First-principles data

1. the second transition state in the aqueous cleavage of the Ga-N bond of Ga(OH)2(H2O)-NHGa(OH)2(H2O) (a cluster model of GaN) by HF, 3 further explicit waters, etchant at 1 mol/L, a path on which the metal first binds the new group; at this point: Ga-N breaks: B3LYP-D4/C-PCM distance between the central Ga and the leaving N 2.994 angstrom, unsigned wavenumber of the imaginary mode 98 cm^-1
2. the intermediate in the aqueous cleavage of the Ga-N bond of Ga(OH)2(H2O)-NHGa(OH)2(H2O) (a cluster model of GaN) by acetic acid, 3 further explicit waters, etchant at 1 mol/L, a path on which the metal first binds the new group; at this point: with the bond whole and a new group other than water on the metal: B3LYP-D4/C-PCM distance between the central Ga and the leaving N 1.961 angstrom
3. the intermediate in the aqueous cleavage of the Ga-N bond of GaCl2(H2O)-NH2 (a cluster model of GaN) by HCl, 3 further explicit waters, etchant at 1 mol/L, its parts already together, a path on which the metal first binds the new group; at this point: with the bond whole and a new group other than water on the metal: B3LYP-D4/C-PCM distance between the central Ga and the leaving N 1.980 angstrom
4. second intermediate in the aqueous cleavage of the Ga-N bond of Ga(OH)2(H2O)-NHGa(OH)2(H2O) (a cluster model of GaN) by two HF, 3 further explicit waters, etchant at 1 mol/L, its parts already together, a path on which the metal first binds the new group; at this point: with the bond whole and a new group other than water on the metal: B3LYP-D4/C-PCM distance between the central Ga and the leaving N 2.037 angstrom
5. gaseous Ga(NCO)3, name: tris(isocyanato)gallium: ωB97X-D3(BJ) Ga–N distance (center to ligand) 1.810 angstrom, θ_N-Ga-N 120 deg
6. first transition state in the aqueous cleavage of the Ga-N bond of [Ga(OH)3-NH2]⁻ (a cluster model of GaN in an alkali) by H2O2 (keeping its O-O bond), 3 further explicit waters, etchant at 1 mol/L, a path on which the metal first binds the new group; at this point: Ga-O forms: B3LYP-D4/C-PCM distance between the central Ga and the leaving N 2.038 angstrom, unsigned wavenumber of the imaginary mode 88 cm^-1, interatomic distance r(Ga-O) for the developing bond 2.998 angstrom, angle θ between the incipient bond and the bond to the leaving group (LG) 175 deg
7. gaseous Ga(NMe2)2: PBE0-D3(BJ) Ga-L bond length (L bound through N) 1.851 angstrom, intrinsic atomic orbital partial charge on the central gallium 0.55 e, atoms-in-molecules (AIM) charge of the central Ga atom 1.01 e
8. gaseous Ga(NH2)2, name: diamidogallium: ωB97X-D3(BJ) Ga–N distance (center to ligand) 1.848 angstrom, θ_N-Ga-N 115 deg
9. GaN cluster model Ga(OH)2(H2O)-NHGa(OH)2(H2O) in the intermediate state of its Ga–N bond-breaking reaction with HF in water, 3 further explicit waters, etchant at 1 mol/L, a path on which the metal first binds the new group; at this point: with the bond whole and a new group other than water on the metal: B3LYP-D4/C-PCM distance between the central Ga and the leaving N 1.971 angstrom, length of the new Ga-F bond 1.906 angstrom, angle of the new bond relative to the bond to the leaving group 94 deg
10. the intermediate in the aqueous cleavage of the Ga-N bond of Ga(OH)2(H2O)-NHGa(OH)2(H2O) (a cluster model of GaN) by HF with H3O⁺, 3 further explicit waters, etchant at 1 mol/L, its parts already together, a path on which the metal first binds the new group; at this point: with the bond whole and a new group other than water on the metal: B3LYP-D4/C-PCM distance between the central Ga and the leaving N 1.956 angstrom, length of the new Ga-F bond 1.815 angstrom, angle of the new bond relative to the bond to the leaving group 125 deg